Computed values

Compound	Symmetry	System	Theory	Remark	Result
cubic Mn2FeGa	-	(110)-oriented surface, slab thickness = 8.0 Å	rev-vdW-DF2	doubtful	WF 4.88 eV
Ta2W3Mo2	R-3m	-	GGA-PBEsol	-	formation energy per atom -0.13 eV/atom